DFT results

Formula, Symmetry, Method, Mass per unit volume [g cm⁻³], Signed distance to the hull of all other phases (positive above) [meV atom⁻¹], Cohesive energy E_c [eV per atom]
monoclinic MgCl2·2H2O, C2/m, r2SCAN+rVV10, 1.99, -5, 3.68
monoclinic K8FeSb7S16, C2, r2SCAN+rVV10, 3.14, 31, 3.39